First-principles data

| Crystal | Space group | System | Method | Remark | Result |
|---|---|---|---|---|---|
| AgIn5S4Se4 | P-42m | - | GGA-PBEsol | doubtful: the gap is so narrow that the bands may be inverted | electron effective mass 0.10 m_e |
| ZrGaCd2 | I4/mmm | on the lattice of ZrGaTl2 | r²SCAN | - | wavenumber of the lowest-lying optical phonon at the Brillouin zone centre (negative if imaginary) 60.59 1/cm |
| CdZn2In2O6 | R3m | +1.5% biaxial strain in the (11-20) plane | r²SCAN | - | mean atomic volume 14 Å³ per atom |
| FeRh2In | P4/mmm | at 3 GPa | SevenNet-l3i5 (machine-learned potential) | doubtful: it relaxed to a cell whose proportions differ from the given one's by over 8% | mean atomic volume 15 Å³ per atom |